Crystal & System & Method & Remark & Result \\
\hline
reaction Hf(CpH)Cl* → Hf(CpH)* + Cl* on Hf/N-terminated HfN(100) & - & optB88-vdW//rev-vdW-DF2 & this method puts whole depositions too far uphill & ΔE$_{rxn}$ (species adsorbed separately) 0.57 eV \\
CH$_{2}$CHCH* dissociating to CHCHCH* + H* on Al/Cu-terminated θ-CuAl$_{2}$(101) & - & RPBE//rev-vdW-DF2 & not checked against measurements; the surface itself rearranges & ΔE$_{rxn}$ (species adsorbed separately) 0.29 eV \\
Si$_{32}$P$_{4}$O$_{74}$ model of phosphosilicate glass with one phosphorus atom per eight silicon atoms & reaction P=O + HCl → P(Cl)-OH of one molecule with one P=O bond, at one 1.45 Å bond picked as typical, with the attacked P bonded to O at 1.45, O at 1.57, O at 1.58 and O at 1.58 Å, and the double bond's O to 1 P & r2SCAN on r2SCAN+rVV10 geometries & the same calculation in r2SCAN+rVV10 missed its lab check on reaction energies; the glass is a bond-switching model & energy of reaction from the separated gas molecule and glass, negative when energetically favored 1.12 eV \\
reaction Cu(Me-amd)* + H* → Cu* + HMe-amd* on Al/Cu-terminated η2-CuAl(001) (axes b < c < a) & HMe-amd: N,N'-dimethylacetamidine, Me-amd: N,N'-dimethylacetamidinate & r2SCAN+rVV10//rev-vdW-DF2 & this method puts whole depositions too far uphill & ΔE$_{rxn}$ (species adsorbed separately) 0.39 eV \\
Ge(111) with a monolayer of Cl (one on each outermost Ge atom) & etch step F(g) → F (on the site's own Ge), with none of the surface's bonds parted (the first reaction of F• near the Ge-Ge back bond of (*Ge)3GeCl), 1.25 nm² cell & r2SCAN+rVV10 & not checked against measurements; a state is metallic, and so sensitive to the k-mesh & energy change on forming the product from the separated reactants -2.57 eV \\
cyclo[C(CH₂CH₃)(O)CHCCCH](ads) → CH₃CH₂C(O)CHCCCH(ads) on Ir(100) & - & optB88-vdW//rev-vdW-DF2 & not checked against measurements & ΔE$_{rxn}$ (species adsorbed separately) -0.39 eV \\
surface reaction hfac(ads) + CH$_{3}$OH(ads) → Hhfac(ads) + CH$_{3}$O(ads) on Rh(100) & Hhfac: hexafluoroacetylacetone (enol), hfac: hexafluoroacetylacetonate & RPBE//rev-vdW-DF2 & not checked against measurements & ΔE$_{rxn}$ (species adsorbed separately) -0.11 eV \\
dissociation of adsorbed CH$_{2}$ICH into adsorbed CH$_{2}$CH and I on W(110) & - & optB88-vdW//rev-vdW-DF2 & not checked against measurements & ΔE$_{rxn}$ (species adsorbed separately) -2.38 eV \\